Calculated properties

the surface step CH₃OH* + Cl* → CH₃O* + HCl* on the (111) face of molybdenum was studied in harmonic transition-state theory on r2SCAN+rVV10//rev-vdW-DF2 (remark: the same calculation in rev-vdW-DF2 missed its lab check on barriers; freeing the products takes more than this barrier; a lower minimum lies just before the saddle; no saddle was found on the path; a reactant or product has no intact minimum), where its log10 k_fwd (s⁻¹ per site, unit coverages) at 200 °C equals -1.1, its log10 k_fwd (s⁻¹ per site, unit coverages) at 300 °C equals 1.7 and its log10 k_fwd (s⁻¹ per site, unit coverages) at 400 °C equals 3.6. Within a mean-field microkinetic model on RPBE//rev-vdW-DF2 (worse than guessing on published processes), thermal atomic layer deposition of ruthenium on Ru(101̄5) with (ethylbenzene)(1,3-butadiene)ruthenium (EBBDRu) as the precursor and H₂O as the co-reactant (doses: 10 Pa for 2 s then 100 Pa for 10 s, with 5 s purges, PhEt: ethylbenzene) (remark: this model missed its lab check; every site acts as a step edge in the model; the precursor already loosens a ligand as it lands; the model has no sink for the precursor's carbon, so any that stays limits growth; no growth of Ru; that may be false, as this functional puts deposition too far uphill; not yet steady) is found to have a net Ru atom uptake per ALD cycle at 200 °C of 0.026 atoms/nm². the gas-phase dissociation BF2I⁺ → BF2 + I⁺ was studied in ωB97M-V//ωB97X-D3(BJ) (remark: not checked against measurements), where its ΔE of dissociation at 0 K equals 3.74 eV. Within DD-PBE0, O interstitial defect in amorphous InGaZnO₄ (at a site where it rests at charge 0 as a peroxide ion, with O bonded to In at 2.12 Å, In at 2.16 Å, and O bonded to In at 2.11 Å) (remark: a learned potential made the glass; not checked against measurements, and a related check on crystals missed; a single hole may be bound too weakly; one site in one model) is found to have a correlation energy U including structural relaxation of -0.32 eV. the intermediate in the aqueous cleavage of the Si-Cl bond of Si(SiH3)3-Cl (a cluster model of silicon after a halogen's etch) by water (helped by H3PO4) (3 further explicit waters, etchant at 1 mol/L, associative path; at this point: adduct) was studied in B3LYP-D4/C-PCM, where its interatomic distance r(Si-Cl) for the bond to the departing group equals 2.543 angstrom, its Si-O bond length (entering group) equals 1.935 angstrom and its ∠(new ligand–central atom–leaving group) equals 177 deg. Within ωB97M(2) with measured sublimation enthalpies and rev-vdW-DF2's formation energy of the solid, the reaction Rh(acac)3(g) + AlH3(N(CH3)3)(g) → RhAl(s) + N(CH3)3(g) + 3 CH2CCHCCH(g) + 6 H2O(g) (acac: acetylacetonate) (remark: the same calculation in ωB97M-V missed its lab check) is found to have a reaction enthalpy ΔH at T = 298 K of 8.43 eV. P21/c ZrO₂ (epitaxially strained to the (001) plane of the polar phase at 0% biaxial strain, in its own lowest-energy orientation) was studied in r2SCAN+rVV10 (remark: not checked against measurements), where its calculated VBM–CBM gap equals 4.24 eV. Zr substituting for Ge at an extrinsic stacking fault (ESF) on (111) in Ge in Fd3̄m (charge state 0, relative to its bulk site) was studied in HSE06 on r2SCAN geometries (VASP) (remark: not checked against measurements; a lower structure may be missing), where its site energy at 1.2 Å from the fault center (cubic stacking) equals -0.463 eV and its relative energy of the site with local hexagonal stacking at a distance of 2.0 Å from the middle of the fault equals -0.094 eV.